Simulation summary

Crystal, Space group, Theory, Volume [A^3/atom]
BaHgAsH, No. 129, PBEsol, 21.6
Pt3Mg2Cu, No. 164, MACE-MPA-0 (machine-learned potential), 15.5
ordered Mo3Ge0.5Si0.5, No. 200, PBEsol, 14.6
CaCu2Zn2B, No. 123, TPSS, 15.0